Calculated properties

[DFT-r2SCAN] tetragonal HfZr4N5 (I4/m), Zn interstitial (Zn(i)) (remark: with one N atom pushed out of its site): voltage for one added Zn atom = -3.76 V, volume that one added Zn atom takes up = 22.4 Å³
[DFT-r2SCAN] cubic Ni8Pd3As4 (Fm-3m), Zn interstitial (Zn(i)): voltage for one added Zn atom = -1.07 V, volume that one added Zn atom takes up = 14.7 Å³, change of the cell's net moment with one Zn atom added = 0.00 μB